* wurtzite-structure Al0.75Sc0.25N with 16.7% of its cation sites occupied by In, stress-free, one quasi-random Al28Sc12In8N48 cell, lowest unconstrained path found for polarization reversal in 48 formula units: HSE06 on r²SCAN+rVV10 geometries computed Eg (at the transition state) 3.67 eV
* m-phase HfO2 with P21/c symmetry, clamped to the polar phase's (101) plane at +3% biaxial strain, in its own lowest orientation: LDA (remark: not checked against measurements) computed Eg 4.35 eV
* wurtzite-structure ZnO with 8.33% of its cation sites occupied by Ca, stress-free, one quasi-random Zn44Ca4O48 cell, lowest unconstrained path found for polarization reversal in 48 formula units: HSE06 on r²SCAN+rVV10 geometries computed Eg (at the transition state) 2.81 eV
* tetragonal (P42/nmc) Hf0.5Zr0.5O2 with Ba on 3.12% of the cation sites and compensating vacancies on 1.56% of the O sites, clamped to the polar phase's (111) plane at -3% biaxial strain, in its own lowest orientation, one quasi-random Zr16Hf15BaO63 cell: HSE06 on r²SCAN+rVV10 geometries (remark: not checked against measurements; the tetragonal cell is distorted, and is tetragonal only on average) computed Eg (counting any defect levels) 5.62 eV
* anatase TiO2 with 1 Al for Ti and 1 interstitial Li in 16 formula units, lowest arrangement found, stress-free, space group C2: PBEsol (remark: not checked against measurements) computed Eg 2.13 eV
* antipolar orthorhombic (Pbca) ZrO2 with La on 6.25% of the cation sites and compensating vacancies on 1.56% of the O sites, with the dopants filling adjacent cation planes in turn, normal to the polar phase's b axis, stress-free, Zr30La2O63 cell: LDA (remark: not checked against measurements) computed Eg (counting any defect levels) 3.51 eV
* polar orthorhombic (Pca21) Hf0.5Zr0.5O2 with Gd on 6.25% of the cation sites and compensating vacancies on 1.56% of the O sites, clamped to the polar phase's (001) plane at +3% biaxial strain, in its own lowest orientation, one quasi-random Hf15Zr15Gd2O63 cell: HSE06 on r²SCAN+rVV10 geometries (remark: not checked against measurements; 4f levels left out) computed Eg (counting any defect levels) 4.95 eV
* HfO2 in the tetragonal P42/nmc structure with In replacing 18.8% of the cations, charge-balanced by vacancies on 4.69% of the O sites, stress-free, one quasi-random Hf26In6O61 cell: HSE06 on r²SCAN+rVV10 geometries (remark: not checked against measurements; the tetragonal cell is distorted, and is tetragonal only on average) computed Eg (counting any defect levels) 4.61 eV
* antipolar o-ZrO2 (Pbca) with 6.25% anion-site N doping compensated by V_O on 3.12% of O sites, stress-free, Zr32O58N4 cell: PBEsol (remark: not checked against measurements) computed Eg (counting any defect levels) 3.18 eV
* anti-aligned HfS2-on-H-MoTe2 bilayer in the AbA BaC registry, sites lettered from the bottom, anions in capitals, strained to a common lattice: optB86b-vdW (remark: not checked against measurements; rough, as the gap is nearly or fully closed) computed Eg 0.01 eV
* TiO2 (rutile phase, 8-f.u. supercell, 1 Ti replaced with Sn), (001) film at +2% biaxial strain, space group P-1: LDA (remark: not checked against measurements) computed Eg 1.93 eV
* 5-layer stack of WS2 in AbA BcB AbA BaB CbC stacking, sites lettered from the bottom, anions in capitals: HSE06 on r²SCAN+rVV10 geometries (remark: not checked against measurements) computed Eg 1.67 eV
* Ca-Ti co-doped wurtzite AlN with 8.33% Ca and 8.33% Ti on the cation sites, stress-free, one quasi-random Al40Ca4Ti4N48 cell: HSE06 on r²SCAN+rVV10 geometries (remark: this method missed its lab check) computed Eg (counting any defect levels) 2.96 eV
* Sc/Nb co-substituted Pca2₁ ZrO2 (Sc on 12.5% of cation sites, Nb on 12.5% of cation sites), stress-free, one quasi-random Zr24Sc4Nb4O64 cell, uniform polarization reversal with the polar and spacer layers swapping roles: HSE06 on r²SCAN+rVV10 geometries (remark: another path to the same state is lower) computed Eg (at the transition state) 5.02 eV
* perovskite-type CaTiO3 in which tin replaces 2 of the titanium atoms in 8 formula units, one quasi-random cell, stress-free, space group P21: DD-PBE0 on r²SCAN+rVV10 geometries (remark: not checked against measurements) computed Eg 4.17 eV
* wurtzite-structure AlN with 25% of its cation sites occupied by Sb, stress-free, one quasi-random Al36Sb12N48 cell: HSE06 on r²SCAN+rVV10 geometries (remark: this method missed its lab check) computed Eg (counting any defect levels) 1.51 eV
* Ni-doped monoclinic ZrO2 (P21/c) with Ni on 6.25% of cation sites and charge-compensating vacancies on 3.12% of O sites, stress-free, one quasi-random Zr30Ni2O62 cell: HSE06 on r²SCAN+rVV10 geometries (remark: not checked against measurements) computed Eg (counting any defect levels) 4.41 eV
* antipolar orthorhombic (Pbca) ZrO2 with Si on 6.25% of the cation sites, clamped to the polar phase's (001) plane at +3% biaxial strain, in its own lowest orientation, one quasi-random Zr30Si2O64 cell: PBEsol (remark: not checked against measurements) computed Eg (counting any defect levels) 3.46 eV
* sphalerite-type Al0.75Sc0.25N with Zn and Si occupying 8.33% and 8.33% of the cation sublattice, respectively, stress-free, one quasi-random Al28Sc12Si4Zn4N48 cell: HSE06 on r²SCAN+rVV10 geometries (remark: this method missed its lab check) computed Eg (counting any defect levels) 3.20 eV
* a parallel bilayer of MoSe2 in AbA BcB stacking, sites lettered from the bottom, anions in capitals: rev-vdW-DF2 with spin-orbit coupling (remark: not checked against measurements) computed Eg 1.16 eV
* ZrO2:Ce (Pca2₁, Ce on 6.25% of cation sites), clamped to the polar phase's (111) plane at -2% biaxial strain, in its own lowest orientation, one quasi-random Zr30Ce2O64 cell: HSE06 on r²SCAN+rVV10 geometries (remark: not checked against measurements) computed Eg (counting any defect levels) 4.06 eV
* layered hexagonal phase of AlN with an indium cation fraction of 16.7%, constrained to stay flat, clamped to the wurtzite phase's (0001) plane at 0% biaxial strain, one quasi-random Al40In8N48 cell: r2SCAN (remark: the same calculation in HSE06 missed its lab check) computed Eg (counting any defect levels) 2.93 eV
* rocksalt-structured Ga0.75Sc0.25N with substitutional Lu at a cation fraction of 8.33%, stress-free, one quasi-random Ga32Sc12Lu4N48 cell: PBEsol (remark: the same calculation in HSE06 missed its lab check) computed Eg (counting any defect levels) 1.14 eV
* (Y, Al) co-substituted perovskite CaTiO3 (2 Y on Ca sites and 2 Al on Ti sites per 8 formula units), one quasi-random cell, stress-free, space group P1: DD-PBE0 on r²SCAN+rVV10 geometries (remark: not checked against measurements) computed Eg 4.08 eV